DFT results

## reduced-density amorphous InGaZnO4 (ρ = 4.75 g cm⁻³), O atom (bonded to 2 In and 1 Ga; 2.50 Å from the defect) at interstitial H (charge -1; as H on metal; nearest metals Ga at 1.7 Å, In at 2.0 Å, In at 2.4 Å, In at 3.2 Å and Ga at 3.4 Å)
r2SCAN results
remark: not checked against measurements; a learned potential made the glass; usually not the lowest form at this charge; without the cell's charged background, about 0.2 eV higher per unit of positive charge; with the core hole its sign may differ
initial-state O 1s core-level shift (CLS) from the mean O binding energy in the defect-free film: -0.30 eV
O 1s BE shift (initial state only, same atom, defective minus pristine): -0.46 eV

## the gas-phase dissociative ionization e⁻ + SiCl4 → SiCl3⁺ + Cl + 2 e⁻
ωB97M-V//ωB97X-D3(BJ) results
remark: not checked against measurements
thermodynamic threshold energy at 0 K: 12.49 eV

## β-Si3N4(0001) with 6.0 surface NH2 and 6.0 surface NH species per square nanometre, reaction N-H* + Sn(NMe2)4 → N-Sn(NMe2)3* + HNMe2 (first ligand exchange), 1.50 nm² supercell
transition-state theory on ωB97M-V//r2SCAN+rVV10 results
remark: r2SCAN+rVV10 missed its lab check on barriers; a higher saddle may lie on the way
log10 k (s⁻¹) for barrier crossing from the adsorbed state, 100 °C: -1.9
log10 k (s⁻¹) for barrier crossing from the adsorbed state, 200 °C: 1.3
log10 k (s⁻¹) for barrier crossing from the adsorbed state, 300 °C: 3.3
log10 k (s⁻¹) for barrier crossing from the adsorbed state, 400 °C: 4.7

## gaseous IrFCl⁺, quintet, cation of: chlorofluoroiridium
ωB97M-V//ωB97X-D3(BJ) results
remark: the triplet is spin-contaminated, so the true gap may differ much
electronic energy of the S = 1 state relative to the S = 2 state: 0.25 eV

## diamond cubic elemental silicon, pair made of a substitutional Pd atom and H in an interstitial position, charge +1, Cs symmetry, local vibrational mode: the 2nd highest of 2, mainly a stretch of Si-H
r2SCAN results
remark: less sure, as it changed much in a smaller cell
fraction of the mode's kinetic energy localized on the defect's H atom: 0.96
squared amplitude of the normalized mass-weighted eigenvector on a Si atom 1.63 Å from the defect H: 0.04
angle of the mode eigenvector to a ⟨100⟩ axis at the defect's hydrogen atom: 27 deg

## breaking of the Si-N bond by F⁻(aq) in silicon nitride modeled as the cluster Si(NH2)2F-NHSiH3, 2 extra explicit H2O, [etchant] = 1 M, associative alternative to the lowest pathway found
PBE0-D3(BJ)/SMD//B3LYP-D4 results
remark: this method missed its lab check; ωB97M-V's Si-N barriers are far below those from measured etch rates
Δ‡G at 25 °C (greatest increase from the reactants or any preceding local minimum): 75.1 kJ/mol

## amorphous In-Ga-Zn oxide (In:Ga:Zn = 1:4:1), O atom (bonded to 4 Ga; 3.23 Å from the defect) at an O vacancy (charge 0; the missing O was bonded to 3 Ga; nearest metals Ga at 1.5 Å, Ga at 1.7 Å, Ga at 2.3 Å, Ga at 3.1 Å and Zn at 3.1 Å)
LAK on r2SCAN geometries results
remark: such values missed their lab check; a learned potential made the glass
¹⁷O C_Q: -3.04 MHz

## OH adsorbed on bare W(110), coverage 0.88 per nm², intact
r2SCAN+rVV10 results
shortest bond length between an O atom of the adsorbate and an W atom of the surface: 2.13 Å
largest Δr(O–H) upon adsorption: -0.009 Å

## isolated Zn⁰–Ga⁰ atom pair, pair energy minus the sum of the isolated-atom energies, lowest state found
scalar-relativistic LDA results
remark: not checked against measurements
interaction potential at an internuclear distance of 1.2 Å: 38.05 eV
interaction potential at an internuclear distance of 1.3 Å: 24.27 eV
interaction potential at an internuclear distance of 1.4 Å: 15.43 eV
interaction potential at an internuclear distance of 1.5 Å: 9.729 eV
interaction potential at an internuclear distance of 1.6 Å: 6.017 eV
interaction potential at an internuclear distance of 1.8 Å: 1.967 eV

## wurtzite aluminium nitride (P63mc), Se at the N position, net charge -1 e
r2SCAN results
Se self-force constant along the softest principal axis: 15.9 eV/Å²
Se self-force constant in the principal direction of intermediate stiffness: 19.2 eV/Å²
on-site force constant of Se along the stiffest direction: 19.7 eV/Å²

## O vacancy decorated with 2 H atoms near the amorphous HfO2/amorphous In2O3 interface, within non-crystalline In2O3, 0.6 Å from interface no. 1
HSE06 results
remark: one site in one model; a lower structure may be missing; the passivant doesn't stay bonded at the defect; includes a wider rearrangement of the stack; not checked against measurements
passivation reaction energy referenced to H2 molecules, with the Fermi level at mid-gap of amorphous In2O3 (negative = exothermic): -5.76 eV

## wurtzite Al0.75Sc0.25N doped with O (6.25% of anion sites), charge-compensated by cation vacancies (2.08% of cation sites), (0001) film, in-plane biaxial strain -2%, a single quasi-random Al35Sc12N45O3 configuration
HSE06 on r2SCAN+rVV10 geometries results
remark: this method missed its lab check
calculated E_gap (counting any defect levels): 4.66 eV

## pristine Cu2O(111), ordered monolayer of the amine C6H7N (R-NH2 → RNH2*, R = phenyl), 4.84 molecules/nm², 3 per cell
rev-vdW-DF2 results
remark: this kind of calculation missed its lab check; a non-stoichiometric surface may be more stable; not every molecule is bonded to the surface; includes a rearrangement of the surface
monolayer height, measured from the uncoated surface's highest atom to the molecules' highest atom with H omitted: 5.3 Å

## adsorbed SiCl on the Ru/Si-terminated (110) surface of CsCl-type RuSi
rev-vdW-DF2 results
net adsorbate charge (Bader partitioning of the electron density): 0.44 e
change in work function due to adsorption of one adsorbate per 0.97 nm²: -0.07 eV
highest harmonic vibrational frequency of the adsorbate: 591 1/cm

## gas-phase ion-pair formation e⁻ + Ru(acac)(CO)2 → Ru(acac)(CO)⁻ + CO⁺ + e⁻, acac: acetylacetonato
ωB97M-V//ωB97X-D3(BJ) results
remark: not checked against measurements; a ground state's spin is unsure
thermodynamic threshold energy at 0 K: 15.22 eV

## zincblende boron nitride, W at the B position, charge state q = 0, spin S = 1/2, defect density 1×10²⁰ cm⁻³, relaxation time approximation at 300 K
HSE06 (partly with r2SCAN force constants) + T-matrix and Boltzmann transport results
remark: the same calculation in r2SCAN missed its lab check; leaves out scattering by the defect's spin or reorientation; from a small supercell, whose images affect the defect strongly; the force constants are rough
phonon frequency at 50% thermal conductivity accumulation: 12 THz
phonon mean free path ℓ at which the normalised accumulated κ is 50%: 84 nm

## amorphous InGaZnO_x (In/Ga/Zn molar ratio 1/3/2), O atom (bonded to 3 Ga and 1 Zn; 2.52 Å from the defect) at an O vacancy holding one H (charge +1; as H on metal; the missing O was bonded to 3 Ga and 1 Zn; nearest metals Ga at 1.8 Å, Ga at 2.2 Å, Ga at 2.3 Å, Zn at 2.3 Å and Ga at 2.9 Å)
HSE06 on r2SCAN geometries results
remark: such values missed their lab check; a learned potential made the glass
¹⁷O C_Q: -2.92 MHz

## CuAl2 (I4/mcm), Ga on Al's site, rich limits set by the pure elements or spontaneous vacancies, ignoring other compounds
PBEsol on r2SCAN geometries results
remark: not checked against measurements
dissolution energy of Ga from bulk Ga (Cu-rich): -0.13 eV
dissolution energy of Ga from bulk Ga (Al-rich): 0.13 eV

## orthorhombic AuSbTl (Pna21), r²SCAN geometry, c < a < b setting
LAK results
remark: without dispersion, so weakly bound layers or chains may lie too far apart
areal ballistic conductance for transport normal to the (111) plane: 0.0909 ×10¹⁵ S/m²

## α-cristobalite SiO2(101) surface with 4.9 single silanol groups per nm², surface Si atom (bonded to 3 O, and to C of the adsorbate; 1.6 Å below the adsorbate-free surface's top heavy atom) beside reacted C2H2 (turned into C2H3O (with OH from the slab, on Si)), adsorbed at an areal density of 0.61/nm²
r2SCAN on r2SCAN+rVV10 geometries results
remark: other products may be lower
ground-state q_Bader(Si): 3.14 e
Q_Bader of Si (final state, incl. core-hole charge): 3.07 e

## Si dangling bond back-bonded to three Si atoms near the SiO2/Si(001) interface (model 3), 0.8 Å into the Si from interface 2, total charge +1, reaction: Si-H + H on an anion → bare Si + H2
HISS + transition-state theory with a kT/h prefactor results
remark: one path at one site in one model; the H2 is bound to the site; the same calculation in HSE06 missed its lab check
common logarithm of the zero-point-corrected back-reaction rate in s⁻¹ at 125 °C: 9.1
common logarithm of the zero-point-corrected back-reaction rate in s⁻¹ at 400 °C: 10.9

## the gas-phase reaction ScCp2Et → ScCp2 + Et
ωB97M(2)//PBE0-D3(BJ) results
remark: not checked against measurements
bond dissociation enthalpy (BDE) at 298 K: 258.8 kJ/mol

## reaction TaClBr3(g) + e⁻ → TaClBr2⁻(g) + Br(g)
B2GP-PLYP-D3(BJ)//ωB97X-D3(BJ) results
remark: not checked against measurements
thermodynamic threshold energy at 0 K: 2.44 eV

## CH2C(O)O(ads) → CHC(O)O(ads) + H(ads) on the Ir(111) surface
RPBE//rev-vdW-DF2 results
forward activation barrier from the adsorbed reactant: 0.45 eV

## monoclinic ordered In0.125Al0.875N (Cm), P at the Al position, ordered-alloy cell, site 2a, N coordination number 4, mean interatomic distance to these N atoms 1.91 Å
DD-RSH-CAM results
distance between P and its nearest neighbor N in the +2 charge state: 1.68 Å
off-center distance of the P dopant, charge state +2: 0.01 Å
distance between P and its nearest neighbor N in the 0 charge state: 1.77 Å
off-center distance of the P dopant, charge state 0: 0.15 Å

## the gas-phase reaction Zr(OH) → Zr + OH
PBE0-D3(BJ) results
reactant Zr-O distance to the leaving group: 1.857 Å
sum of Wiberg-Mayer bond orders to the leaving ligand: 1.32
relaxed force constant of the dissociating bond: 471 N/m
total Bader charge of the departing ligand in the reactant complex: -0.65 e
bond snapping energy (electronic, unrelaxed fragments): 511 kJ/mol

## vacancy-compensated Co-doped Pca2₁ Hf0.5Zr0.5O2, Co on 3.12% of cation sites and vacancies on 1.56% of O sites, stress-free, one Zr16Hf15CoO63 SQS, monodomain, 1 = long axis, 3 = polarization direction with fluorite as the nonpolar reference
HSE06 results
remark: not checked against measurements
e33: -1.20 C/m²
e31: -1.79 C/m²
e32: -1.57 C/m²
e15: -0.30 C/m²
e24: 0.56 C/m²

## V_O defect in the interface region of a-Al2O3 on a-InGa3Zn2O8, 6.7 Å into the amorphous InGa3Zn2O8 from interface 2, total charge +2, reaction: H in the O vacancy + H on a nearby anion → the vacancy + H2
r2SCAN + transition-state theory with a kT/h prefactor results
remark: one path at one site in one model; the reactants have a lower arrangement; not checked against measurements
log10 of the forward rate constant (s⁻¹) from the ZPE-corrected barrier at 125 °C: 0.1
log10 of the forward rate constant (s⁻¹) from the ZPE-corrected barrier at 400 °C: 5.6

## free-standing (112) slab of tetragonal (P42/nmc) ZrO2 with 8 cation layers, Miller indices refer to a 3.6 × 3.6 × 5.2 Å cell, 2×1 supercell, clean surfaces
one-shot HSE06 on r2SCAN+rVV10 orbitals and geometries results
remark: this method missed its lab check; it may have no barrier to the lower form; only metastable; the k-mesh can miss a band edge
IP (bulk VBM, average of both sides): 7.80 eV

## hexagonal ruthenium metal (Ru) (P63/mmc), γ-line for a rigid shift of 1/3[-1-123] on the (11-22) plane
PBEsol on r2SCAN geometries results
remark: not checked against measurements
unstable SFE with out-of-plane relaxation only: 2644 mJ/m²

## HfZrO4 (Pc), interstitial O next to interstitial O, an ordered alloy, in its lowest form at each charge
HSE06 results
remark: not checked against measurements
ΔEf (q = 0) at a hydrostatic volume change ΔV/V0 = -1.5%: 256 meV
ΔEf (q = 0) at a hydrostatic volume change ΔV/V0 = +1.5%: -252 meV
formation enthalpy change of the defect in charge state 0 with -2% equibiaxial strain in the (001) plane: 210 meV
formation enthalpy change of the defect in charge state 0 with +2% equibiaxial strain in the (001) plane: -183 meV
ΔE^f (q = 0, σ ∥ [100], ε = -1%): 62 meV
ΔE^f (q = 0, σ ∥ [100], ε = +1%): -60 meV

## TaC (Fm-3m), randomly placed Ti atoms on Ta sites, 12.0 per 100 lattice sites, or 24% of the Ta sites
PBEsol results
d_min(Ti–Ti): 3.06 Å
shortest Ti–Ta distance: 3.06 Å
shortest Ti–C distance: 2.15 Å
d_min(Ta–Ta): 3.07 Å
shortest Ta–C distance: 2.16 Å
d_min(C–C): 3.06 Å